DFT results

PET-MAD (a learned potential) gives Cu Σ3(111) GB (variant 2) + O_i (site 1, 10× cell) a segregation energy per defect of -0.258 eV, a boundary energy of 0.0173 J/m² and an excess volume of 0.120 Å.
r2SCAN gives a Σ9(221) grain boundary in Cu with C in hole 1 and C in hole 3 and C for its roomy atom and C for its tight atom a segregation energy per defect of -0.772 eV, a boundary energy of -1.72 J/m², an excess volume of 1.51 Å and a specific resistance of 1.744 fΩ m².
PET-MAD (a learned potential) gives a Σ13(510) Ir grain boundary with Cl at interstitial site 1 and Cl substituted at the loose site a segregation energy per defect of -1.68 eV and an excess volume of 1.39 Å.
PET-MAD (a learned potential) predicts that a Σ17(410) GB in Cu with S occupying interstitial position 2 has a segregation energy per defect of -0.927 eV, a boundary energy of 0.393 J/m² and an excess volume of 0.910 Å.
r²SCAN (on a learned potential's structure, coarse mesh) gives a (20-21) grain boundary in ruthenium doped substitutionally with carbon at the site of small local atomic volume a segregation energy per defect of 0.172 eV and a boundary energy of 1.12 J/m².
PET-MAD (a learned potential) gives the Ru grain boundary on (10-11) with interstitial hole 3 occupied by S a segregation energy per defect of -0.218 eV, a boundary energy of 0.134 J/m² and an excess volume of 1.04 Å.
PET-MAD (a learned potential) gives the Mo Σ5(210) grain boundary with C at interstitial site 1 a segregation energy per defect of -2.17 eV, a boundary energy of 0.384 J/m² and an excess volume of 0.324 Å.
r²SCAN (relaxing) gives Cu Σ3(112) GB + V_Cu (loose site) a segregation energy per defect of -0.98 eV, a boundary energy of 0.864 J/m², an excess volume of 0.198 Å and a specific resistance of 0.1291 fΩ m².
PET-MAD (a learned potential) gives a (11-21) grain boundary in Ru with O in hole 1 and O in hole 2 a segregation energy per defect of -0.0616 eV, a boundary energy of 0.586 J/m² and an excess volume of 0.685 Å.
r²SCAN (relaxing) predicts that Mo Σ3(110) twist GB with S_Mo (tight site) has a segregation energy per defect of -0.949 eV, an excess volume of 0.693 Å and a specific resistance of 0.9912 fΩ m².
PET-MAD (a learned potential) gives a Σ3 twist (110) grain boundary in Mo with O for its tight atom a segregation energy per defect of -0.905 eV, a boundary energy of -0.0346 J/m² and an excess volume of 0.583 Å.
PET-MAD (a learned potential) gives the Mo Σ13(134) GB with interstitial O (site 3), substitutional C (expanded site) and one Mo vacancy (compressed site) a segregation energy per defect of -1.02 eV, a boundary energy of 1.47 J/m² and an excess volume of 1.44 Å.